Simulation summary

Rb3K3Hg3Te2Se in Imm2 (at 2 GPa) was studied in HSE06, where its calculated direct gap Eg,dir equals 2.545 eV.